At the r2SCAN level, boron at the nitrogen position (B_N) (next to 3 Hf and 3 Ti) in rhombohedral Hf₂Ti₃CN₄ (R-3m) (doped with 25% boron) shows a density of electronic states g(E) within roughly 0.4 eV on either side of the Fermi level of 0.344 states/eV per atom.